{"compound": "α-AlF3(01-12) with one added AlF3 unit", "system": "reaction Al(THF)* + 3 F* → AlF3(THF)(g) at the added Al atom (originally bonded to 5 F), 1.92 nm² cell", "method": "rev-vdW-DF2//r²SCAN+rVV10", "remark": "not checked against measurements; a state may be metastable", "desorption energy (E_des) of the etch product [eV]": 2.30}
{"compound": "LaCl3(10-10) surface", "system": "reaction La(HCOO)3* → La vacancy + La(HCOO)3(g) at a top La atom (originally bonded to 8 Cl), 1.96 nm² supercell", "method": "RPBE//r²SCAN+rVV10", "remark": "not checked against measurements", "desorption energy (E_des) of the etch product [eV]": 1.87}
{"compound": "amorphous HfOF2 (a-HfOF2)", "system": "reaction Hf(NMe2)2* + 2 F* → Hf vacancy + HfF2(NMe2)2(g) at a top Hf atom (originally bonded to 6 F), 1.39 nm² supercell", "method": "r²SCAN+rVV10", "remark": "not checked against measurements; one site of one small amorphous model", "desorption energy (E_des) of the etch product [eV]": 3.85}
{"compound": "GaF3(01-12), fivefold site", "system": "reaction Ga(NMe3)2* + 3 F* → Ga vacancy + GaF3(NMe3)2(g) at a top Ga atom (originally bonded to 5 F), 2.01 nm² supercell", "method": "rev-vdW-DF2//r²SCAN+rVV10", "remark": "not checked against measurements; a state may be metastable", "desorption energy (E_des) of the etch product [eV]": 2.21}
{"compound": "CuBr(110) surface", "system": "reaction Cu(py)* + Br* → Cu vacancy + CuBr(py)(g) (py = pyridine) at a top Cu atom (originally bonded to 3 Br), 1.78 nm² supercell", "method": "HSE06-D3(BJ)//r²SCAN+rVV10", "remark": "not checked against measurements; the whole slab distorted, so it may not be the real surface", "desorption energy (E_des) of the etch product [eV]": 2.38}
{"compound": "CuCl(110) surface", "system": "reaction CuBr* → Cu vacancy + CuBr(g) at a top Cu atom (originally bonded to 3 Cl), 1.60 nm² supercell", "method": "rev-vdW-DF2//r²SCAN+rVV10", "remark": "not checked against measurements; the whole slab distorted, so it may not be the real surface", "desorption energy (E_des) of the etch product [eV]": 2.59}
{"compound": "CaF2(111) surface", "system": "reaction CaBr2* → Ca vacancy + CaBr2(g) at a top Ca atom (originally bonded to 7 F), 1.52 nm² supercell", "method": "HSE06-D3(BJ)//r²SCAN+rVV10", "remark": "not checked against measurements; a state may be metastable", "desorption energy (E_des) of the etch product [eV]": 6.40}
{"compound": "SnF4(001) surface", "system": "reaction Sn(OH)4* → Sn vacancy + Sn(OH)4(g) at a top Sn atom (originally bonded to 6 F), 1.65 nm² supercell", "method": "r²SCAN+rVV10", "remark": "not checked against measurements; a state is an ion pair, not a neutral adsorbed molecule", "desorption energy (E_des) of the etch product [eV]": 5.77}
{"compound": "fluorinated monoclinic HfO2(-111), with 18.3 F per nm²", "system": "reaction Hf(hfac)4* → Hf vacancy + Hf(hfac)4(g) at a top Hf atom (originally bonded to 6 F; already out on the surface, 6.3 Å from its lattice site), in a rebuilt form of the surface, 1.31 nm² cell", "method": "rev-vdW-DF2//r²SCAN+rVV10", "remark": "not checked against measurements; crowded by its periodic images; the surface has many rebuilt forms, and lower ones may exist; the surface is metastable, as it has a lower form", "desorption energy (E_des) of the etch product [eV]": 1.68}
{"compound": "CdF2(111) surface", "system": "reaction CdI* + F* → Cd vacancy + CdFI(g) at a top Cd atom (originally bonded to 7 F), 1.50 nm² supercell", "method": "HSE06-D3(BJ)//r²SCAN+rVV10", "remark": "not checked against measurements", "desorption energy (E_des) of the etch product [eV]": 4.29}
{"compound": "fluorinated (110) surface of rutile SnO2 bearing 9.3 F atoms per nm²", "system": "reaction Sn(N2H4)* + 4 F* → Sn vacancy + SnF4(N2H4)(g) at a top Sn atom (originally bonded to 5 O and 1 F), 1.29 nm² supercell", "method": "HSE06-D3(BJ)//r²SCAN+rVV10", "remark": "not checked against measurements; a state may be metastable; sensitive to the slab's thickness", "desorption energy (E_des) of the etch product [eV]": 5.53}
{"compound": "chlorinated monoclinic HfO2(-111) surface at a Cl coverage of 9.2 nm⁻²", "system": "reaction Hf(acnac)* + 3 Cl* → Hf vacancy + HfCl3(acnac)(g) (acnac = 4-iminopent-2-en-2-olate) at a top Hf atom (originally bonded to 4 O and 3 Cl), 1.31 nm² supercell", "method": "rev-vdW-DF2//r²SCAN+rVV10", "remark": "not checked against measurements; includes the strain of a crowded layer; may include a rearrangement of the surface", "desorption energy (E_des) of the etch product [eV]": 1.89}